compound; symmetry; theory; average of the 6 shortest interatomic distances from the Hf site [Å]
SnHfS2Se2; C2/m; r2SCAN+D3(BJ); 2.602
Y2ZnHfO6; C2/m; DFT-HSE06; 2.061
HfMnO4; P21/c; DFT-r2SCAN; 2.059
Sr2HfSnO6; C2/m; DFT-r2SCAN; 2.062